When the band of the O-H stretch of weakly hydrogen-bonded OH bonded to Si (the lower in wavenumber of 2 such; one mode per cell) at the reacting site before the step O-SiMe3* + ZrCl4 → O-ZrCl3* + SiMe3Cl (earlier: SiMe3(NMe2) binds at O-H and loses NMe2 as HNMe2) on α-cristobalite SiO₂(101) surface with 4.9 single silanol groups per nm² (1.6 nm² supercell) is calculated with rev-vdW-DF2 (remark: such values missed their lab check in r2SCAN+rVV10), the harmonic wavenumber is 3542 cm-1.